Computed values

Compound, Space group, Case, Functional, Remark, Result
Ti3FeRh2, "P4/mmm, no. 123", "(101) slab, 8.4 Å thick layer", HISS, doubtful: it includes the strain energy of another functional's geometry, surface energy per unit area 2.8 J m⁻²
Sn3GeRuP4, "P1, no. 1", -, r2SCAN, -, atomic volume 21 Å³/atom
ScNbB3, Cmcm, "neutral B vacancy (site 1 of 3), 50-atom cell, from the pure elements", r2SCAN+SOC, doubtful: it includes the strain energy of another functional's geometry, defect formation enthalpy ΔH_f 3.3 eV
Y3NiIn2Ga3, "P-62m, no. 189", "(10-10) slab, 18.4 Å thick layer", HISS, -, calculated bandgap 0.0 eV
Cd5Sn3S8, Pmm2, -, LDA, doubtful: it includes the strain energy of another functional's geometry, E_f -0.6 eV/atom
Y5PdIn4, "P4/mmm, no. 123", "(110) slab, 5.0 Å thick layer", PBEsol, -, electron work function 3.3 eV
Ir7Pt, Fm-3m, "neutral Ir-on-Pt antisite, 32-atom cell", MS-B86bl, -, density of states within about 0.4 eV of the Fermi energy 0.990 states/eV per atom
Y2In4O9, Cm, -, SevenNet-l3i5 (machine-learned potential), -, Hill-averaged shear modulus G_H 32.53 GPa; modulus of elasticity (Hill average) 90.54 GPa; largest normal-mode wavenumber at the simulation cell's Brillouin-zone center 597.6 cm⁻¹; mixing energy relative to Y2O3 and In2O3 in the C2/m structure -3.800 meV per atom; VRH Poisson's ratio 0.392; longitudinal wave speed c_L in a polycrystal 5.299 km s⁻¹
PtPd8Sn2, -, "(001) thin film, film thickness ~12 Å, plane indexed on the ordered lattice, Ni replacing the outermost Pd atoms", HSE12s, -, calculated bandgap 0.0 eV
VRh3, P63/mmc, "(0001) surface, 6.4 Å film", LDA, -, electron work function 5.1 eV
Bi2Sb2SeTe5, C2/m, "Mn substituting for Bi, 1 in 6", LDA, doubtful: it includes the strain energy of another functional's geometry, substitution energy 0.8 eV
CrGaSe3, "P21/m, no. 11", -, r2SCAN, -, hole effective mass (harmonic mean over directions) 0.613 m_e; max. atomic spin moment m_s 3.047 μB